Calculated properties

Al(CH₃)₂Cl* on Al/Ni-terminated NiAl(110) precovered with 8.5 CO/nm², slab cell with a surface area of 0.94 nm² by rev-vdW-DF2 => shortest Cl-Al distance (adsorbate Cl, surface Al) 2.42 angstrom, intramolecular Al–C bond length of the adsorbed species 1.95 angstrom, intramolecular Al–Cl bond length of the adsorbed species 2.35 angstrom
SnCl4 adsorbed on bare α-Al2O3(0001), coverage 0.73 per nm², intact by r2SCAN+rVV10 (remark: partly dissociated, with a bond stretched by over 18%; at best metastable, as a reacted form is lower in r2SCAN+rVV10) => shortest adsorbate–surface Cl–Al distance 2.20 angstrom, shortest adsorbate–surface Sn–O distance 2.12 angstrom, largest change in Sn–Cl bond distance upon adsorption 0.549 angstrom
atomic Cl adsorbed on Al-terminated θ-CuAl2(001) precovered with 8.2 Cl per nm², slab cell with a surface area of 1.46 nm² by rev-vdW-DF2 (remark: the surface itself rearranges) => shortest Cl-Al distance (adsorbate Cl, surface Al) 2.27 angstrom